ωB97M-V//r2SCAN+rVV10 run on fluorinated rutile SnO2(110), with 9.3 F per nm², reaction SnH* + F* + H2(g) → SnH2* + HF(g) at a top Sn atom (originally bonded to 5 O and 1 F), 1.29 nm² cell (remark: not checked against measurements; a state may be metastable; sensitive to the slab's thickness) finished: energy change on ligand uptake = 2.57 eV
ωB97M-V//r2SCAN+rVV10 run on AlCl3 precursor or reactant on a dried a-SiO2 film surface with strained, exposed Si and 1.4 free OH/nm², coverage 0.69 per nm², intact (remark: the same calculation in r2SCAN+rVV10 missed its lab check; one small patch, and a learned potential made the glass; counts from the monomer, though the vapour can be largely dimers; the surface is metastable, as it has a lower form; at best metastable, as a reacted form is lower in r2SCAN+rVV10) finished: adsorption energy E_ads (negative = exothermic) = -1.61 eV
RPA+rSE@PBEsol//r2SCAN+rVV10 run on Mo(CO)6 on 1 ML H-capped Si(111) (one H atop each top Si), coverage 0.87 per nm², intact (remark: not checked against measurements) finished: adsorption energy E_ads (negative = exothermic) = -0.29 eV
PBEsol ΔSCF on r2SCAN+rVV10 geometries run on bare monoclinic ZrO2(-111), surface O atom (bonded to H and 2 Zr; 0.1 Å above the adsorbate-free surface's top heavy atom) beside reacted HCl (split into Cl (on Zr) and H (on O)), coverage 0.75 per nm² (remark: its lab check passed, but had no case like this; other products may be lower) finished: BE(O 1s) relative to E_vac of the surface prior to adsorption (single-line experimental calibration) = 536.76 eV, O 1s core-level shift with respect to the substrate line = 1.42 eV
DFT-HSE06 run on silicon dangling bond (three carbon neighbors) with added hydrogen near the interface between SiO2 and the (11-20) face of 4H-SiC, 0.8 Å into the 4H-SiC from interface 2 (remark: one site in one model; a lower structure may be missing; this method missed its lab check) finished: binding energy (positive if bound) relative to interstitial H 6.8 Å into the 4H-SiC (Fermi level at the VBM of 4H-SiC) = 0.29 eV, binding energy (positive if bound) relative to interstitial H 6.8 Å into the 4H-SiC (Fermi level at mid-gap of 4H-SiC) = 3.43 eV, binding energy (positive if bound) relative to interstitial H 6.8 Å into the 4H-SiC (Fermi level at the CBM of 4H-SiC) = 2.29 eV
DFT-r2SCAN run on non-crystalline In-Zn oxide of metal composition In:Zn = 1:3, O atom (bonded to 1 In and 3 Zn; 3.80 Å from the defect) at an O vacancy (charge +2; the missing O was bonded to 3 In and 1 Zn; nearest metals In at 2.0 Å, In at 2.2 Å, In at 2.6 Å, Zn at 2.8 Å and Zn at 2.9 Å) (remark: such values missed their lab check; a learned potential made the glass; includes a lasting rearrangement of the glass) finished: ¹⁷O quadrupolar coupling constant C_Q = 2.27 MHz, asymmetry parameter η of the electric field gradient tensor = 0.17
PBEsol + non-self-consistent spin-orbit coupling on rescaled r2SCAN geometries run on Rh (Fm-3m), free-standing 0.44 nm thick (111) film, 2 atomic layers, 300 K, current along [10-1] (remark: not checked against measurements; the relaxation wasn't fully converged) finished: Sharvin conductance per unit width = 11.8 G₀/nm, ballistic conductance per unit area = 2.09 ×10¹⁵ S/m², bulk-normalized ballistic conductance per area = 0.916, electrical conductivity normalized to the bulk value for the same constant relaxation time = 0.671
harmonic transition-state theory on RPBE//rev-vdW-DF2 run on surface reaction Al(N(CH3)2)2(ads) + ScBr3(ads) → Al(N(CH3)2)2Br(ads) + ScBr2(ads) on Al/Sc-terminated Al3Sc(111) finished: log10 of the site-normalized forward rate constant in s⁻¹ at unit coverages, 200 °C = 0.8, log10 of the site-normalized forward rate constant in s⁻¹ at unit coverages, 300 °C = 2.7, log10 of the site-normalized forward rate constant in s⁻¹ at unit coverages, 400 °C = 4.0